First-principles data

When In2Fe2CSe (P4mm) is calculated with DFT (PBEsol), the average DOS within approximately ±0.2 eV of the Fermi level is 0.522 states/eV per atom.
We ran DFT (PBEsol) on an atomically thin sheet of MoSnSSe3 and found that its average DOS within approximately ±0.2 eV of the Fermi level is 0.452 states/eV per atom.
When rhombohedral TaWMoN3 (R3) (under biaxial strain of +0.75% in the (0001) plane) is calculated with DFT (PBE), the average DOS within approximately ±0.2 eV of the Fermi level is 0.510 states/eV per atom, the E_strain is 2.463 meV/atom and the average in-plane stress (σ_xx + σ_yy)/2 (tensile > 0) is 4.864 GPa.
When Ag3Cu3Sn2 (Pm) (+2% biaxial strain in the (100) plane) is calculated with DFT (PBEsol), the average DOS within approximately ±0.2 eV of the Fermi level is 0.270 states/eV per atom, the E_strain is 5.042 meV/atom and the average in-plane stress (σ_xx + σ_yy)/2 (tensile > 0) is 2.388 GPa.